We ran DFT-r2SCAN on Ca3Mg2Ag4 in C2/m, monoclinic and found that its avg. Bader vol. (Ca) is 16.4 Å³, its avg. Bader vol. (Mg) is 11.8 Å³ and its avg. Bader vol. (Ag) is 38.0 Å³.
When Pd8Ga2Si in C2/m, monoclinic is calculated with DFT-r2SCAN, the palladium 4d occupation number per atom is 9.3, the DOS-weighted average of E − EF over occupied Pd 4d states is -2.91 eV, the gallium 4s occupation number per atom is 1.2, the DOS-weighted average of E − EF over occupied Ga 4s states is -7.03 eV, the gallium 4p occupation number per atom is 2.0 and the DOS-weighted average of E − EF over occupied Ga 4p states is -3.77 eV.
When GeSi2O6 in C2/c, monoclinic is calculated with DFT-r2SCAN, the Vzz(Ge) is -3.24 ×10²¹ V/m², the η of the EFG at Ge is 0.86, the absolute value of the nuclear quadrupole coupling constant of germanium is 15.3 MHz, the highest Ge NQR frequency is 2.40 MHz, the Vzz(Si) is 0.60 ×10²¹ V/m² and the η of the EFG at Si is 0.56.
When Er11In6Si4 in I4/mmm, tetragonal is calculated with DFT-r2SCAN, the avg. Bader vol. (Er) is 18.0 Å³, the avg. Bader vol. (In) is 31.4 Å³ and the avg. Bader vol. (Si) is 31.7 Å³.
When AgAl(SeO4)2 in P-3, trigonal is calculated with DFT-r2SCAN, the silver 4d occupation number per atom is 10, the VBM-referenced center of mass of the occupied Ag 4d partial DOS is -0.65 eV, the aluminum 3p occupation number per atom is 0.7, the VBM-referenced center of mass of the occupied Al 3p partial DOS is -6.29 eV, the selenium 4p occupation number per atom is 1.4 and the VBM-referenced center of mass of the occupied Se 4p partial DOS is -6.17 eV.
We ran r²SCAN+rVV10 on C16H14N4O6 in C2/c and found that its electron effective mass m* is 4.00 m0.
We ran r²SCAN+U+rVV10 shifted to the HSE06 gap on In2CrBr8 in C2/m, monoclinic and found that its theoretical onset–gap separation (E_onset − E_gap) is 0.00 eV, its photon energy hν at the 10 per micron onset of direct absorption is 4.71 eV, its α_direct at λ = 589 nm is 0.00 per μm and its maximum theoretical PV efficiency for a 0.5-micrometer-thick absorber (direct absorption only) is 6.8 %.
We ran DFT-r2SCAN on RaAgF4 in I4/mcm and found that its mean Ag spin magnetic moment including the spin polarization it induces is 1 μB.
When C10H8Br2Cl2CuN2 in P21/c is calculated with r²SCAN+rVV10, the theoretical Eg is 1.41 eV.
We ran r²SCAN+rVV10 on Sr2Pd3Bi3 in Immm, orthorhombic and found that its optical absorption per unit volume of a small spherical particle in water between 400 and 700 nm is 20 μm²/μm³ and its optical absorption per unit volume of a small spherical particle in water between 700 and 1350 nm is 7.8 μm²/μm³.
When K2CoBr2F2 in C2/m, monoclinic is calculated with r²SCAN+U, the site-projected magnetic moment of Co is 2.52 μB, the site-projected magnetic moment of Br is 0.05 μB and the site-projected magnetic moment of F is 0.04 μB.
When YAg3Se3 in R-3, rhombohedral is calculated with DFT-r2SCAN, the density of states effective mass for electrons is 0.17 m0, the effective density of states at the conduction band edge at 300 K is 1.8e+18 cm⁻³, the energy offset of the second conduction band from the first is 1.49 eV, the hole mass is 0.68 m0, the density of states effective mass of holes is 3.0 m0 and the NV (300 K) is 1.3e+20 cm⁻³.
We ran DFT-r2SCAN on YCoAl5 in P4/mmm and found that its interband ε2 at 3 eV is 17 and its interband ε2 at 5 eV is 10.
When LaYPdCu in Amm2, orthorhombic is calculated with DFT-r2SCAN, the λ at the reflectance dip is 390 nm and the R at the reflectance dip is 39 %.
We ran r²SCAN+rVV10 on Bi4V2O11 in P1 and found that its density of states effective mass for electrons is 8.7 m0, its effective density of states at the conduction band edge at 300 K is 6.5e+20 cm⁻³, its energy offset of the second conduction band from the first is 0.03 eV, its hole mass is 5.1 m0, its density of states effective mass of holes is 4.9 m0 and its NV (300 K) is 2.7e+20 cm⁻³.
When C7H14N4O3 in P-1, triclinic is calculated with r²SCAN+rVV10 shifted to the HSE06 gap, the photon energy hν at the 1 per micron onset of direct absorption is 4.53 eV, the theoretical onset–gap separation (E_onset − E_gap) is 0.19 eV, the photon energy hν at the 10 per micron onset of direct absorption is 4.59 eV, the α_direct at λ = 589 nm is 0.00 per μm and the maximum theoretical PV efficiency for a 0.5-micrometer-thick absorber (direct absorption only) is 0.0 %.
When Ag5AsS5 in C2/m is calculated with DFT-r2SCAN, the λ at the reflectance dip is 620 nm and the R at the reflectance dip is 29 %.
When YZrFe2Ge2C in Cm is calculated with DFT-r2SCAN, the yttrium 4d occupation number per atom is 2.2, the zirconium 4d occupation number per atom is 3.0, the DOS-weighted average of E − EF over occupied Zr 4d states is -2.71 eV, the iron 3d occupation number per atom is 6.7, the DOS-weighted average of E − EF over occupied Fe 3d states is -3.01 eV and the germanium 4s occupation number per atom is 1.4.
When Co5Zn2SiB2 in P4/mbm is calculated with DFT-r2SCAN, the interband ε2 at 3 eV is 9.4 and the interband ε2 at 5 eV is 8.1.
When Na6NiO4 in Cc is calculated with r²SCAN+U, the hole effective mass at 14° from the a* axis is 3.6 m0, the effective mass of holes in the b direction is 15 m0 and the mh* (14° from c) is 32 m0.
We ran DFT-r2SCAN on K4Al2Nb11O20F in I4/mmm, tetragonal and found that its bulk modulus is 155 GPa.
When ScCoIn5 in P4/mmm, tetragonal is calculated with DFT-r2SCAN, the volume is 20.9 Å³/atom.
When Zr4BN in Imma is calculated with DFT-r2SCAN (remark: metallic, and in good metals electrons carry most of the heat), the electronic thermal conductivity LσT at 300 K (Wiedemann–Franz) is 23 W/m-K, the K/μ is 1.97, the longitudinal sound velocity is 5.85 km s⁻¹, the shear-wave speed cs is 3.22 km s⁻¹, the average elastic wave velocity vm is 3.59 km s⁻¹, the Debye characteristic temperature is 410 K and the κL,min is 1.0 W/m-K.
We ran DFT-r2SCAN on Ti2TaNi9 in P4/mmm, tetragonal and found that its unscreened intraband plasma energy is 2.90 eV, its minimum unscreened plasma energy over polarizations is 2.76 eV, its lowest plasmon frequency is 15.42 eV, its solar-weighted absorptance of an optically thick sample is 39 %, its luminous transmittance T_lum for a 10 nm thin film is 9 % and its spectral extent of optical hyperbolicity is 0.00 eV.
When V5P3N in P63/mcm, hexagonal is calculated with DFT-r2SCAN, the mean net atomic charge of V from Bader analysis is 1.17 e, the mean net atomic charge of P from Bader analysis is -1.43 e and the mean net atomic charge of N from Bader analysis is -1.56 e.
We ran r²SCAN+rVV10 shifted to the HSE06 gap on Li2ZnAt4 in I-42m, tetragonal and found that its n⊥c (λ = 589 nm) is 2.18 and its refractive index at 589 nm for light polarized along c is 2.17.
We ran r²SCAN+U+rVV10 on BaAgMnCl6 in P-31c and found that its D(EF) is 0.21 per eV per atom.
We ran DFT-r2SCAN on LiV3Co4Sb4 in I-42m, tetragonal and found that its avg. Bader vol. (Li) is 3.2 Å³, its avg. Bader vol. (V) is 11.1 Å³, its avg. Bader vol. (Co) is 14.9 Å³ and its avg. Bader vol. (Sb) is 23.7 Å³.
When Li2YNpCl8 in P2/m, monoclinic is calculated with r²SCAN+rVV10, the density of states effective mass for electrons is 11 m0, the effective density of states at the conduction band edge at 300 K is 9.6e+20 cm⁻³, the gap to the next-higher conduction band in the same spin channel is 0.01 eV, the energy offset to the CBM of the other spin channel is 0.38 eV, the hole mass is 5.4 m0 and the density of states effective mass of holes is 6.6 m0.
When B2 NdHg is calculated with DFT-r2SCAN, the real part of the dielectric function at 633 nm is -2.8 and the imaginary part of the dielectric function at 633 nm is 17.
We ran DFT-r2SCAN on Rh5ZnGa4 in P4/mmm, tetragonal and found that its interband ε2 at 0.5 eV is 20, its interband ε2 at 0.75 eV is 16, its interband ε2 at 1 eV is 20, its interband ε2 at 1.25 eV is 22, its interband ε2 at 1.5 eV is 20 and its interband ε2 at 2 eV is 16.
We ran r²SCAN+U on SrNiCoF6 in P-31c, trigonal and found that its volume is 14.1 Å³/atom.